Computed values

crystal & symmetry & case & functional & remark & result \\
\hline
MgGa$_2$SiN$_4$ & Pmn2$_1$ & - & r²SCAN+rVV10 & - & volume 11 Å³/atom \\
Mn$_7$V$_5$O$_{16}$ & P-1 & - & r²SCAN+U & the magnetic order is undecided & total magnetic moment per atom 0.2 μB/atom \\
Mo$_{11}$CoSi$_{24}$ & P1 & - & r²SCANh & - & maximum local moment m$_{max}$ 1.23 μ_B; saturation magnetisation μ_0M_s 0.00 T \\
PtPb2 & I4/mcm & (310) surface & PBEsol & - & surface formation energy 0.6 J/m2 \\
MnRh3 & Pm-3m & - & r²SCAN+rVV10 & - & total magnetic moment per atom 0.0 μB/atom \\
HfTe$_2$ & P-3m1 & - & optB86b-vdW & - & total magnetic moment per atom 0.0 μB/atom \\
BaAu$_2$Bi$_2$ & P2$_1$/m & (110) slab & r²SCAN & - & surface formation energy 0.5 J/m2 \\
Cr$_3$GaC$_2$ & P6$_3$/mmc & - & r²SCAN & - & bulk modulus B 150 GPa \\